MgPt6Ag [No. 225] was studied in PET-OMAD-S (machine-learned potential), where its v_L (polycrystal) equals 4.281 km/s, its speed of sound (shear waves, polycrystal) equals 2.078 km/s and its Debye temperature derived from elastic moduli equals 281.3 K.
PdSb2 [No. 58] ([010] axis strained uniaxially by +2.4%) was studied in DFT-HSE06, where its wavenumber of the lowest-lying optical phonon at the Brillouin zone centre (negative if imaginary) equals 69.69 cm⁻¹.